Simulation summary

Task: estimate the r²SCAN result for the point defect Cl_F (site 4 of 4) in Al₂GaF₉ (space group Cmmm, no. 65) (1 in 18) (remark: doubtful).
Answer: lattice parameter c 3.656 angstrom

Task: estimate the GGA-PBE result for molybdenum trioxide (MoO₃) (space group P4/nmm, no. 129) (remark: doubtful).
Answer: lattice parameter c 4.222 angstrom

Q: What does r²SCAN give for the point defect P_O in anatase-type zirconia (1 in 20)?
A: The lattice parameter c is 10.68 angstrom, the average bond length at the dopant site (3 nearest neighbors) is 2.524 angstrom and the volume change per atom is 2.838 %.

Task: estimate the GGA-PBEsol result for the point defect Bi_Te in ZnCdTe₂ (space group P4̄m2, no. 115) (25% Bi).
Answer: lattice parameter c 6.568 angstrom, average bond length at the dopant site (4 nearest neighbors) 2.755 angstrom and volume change per atom 0.964 %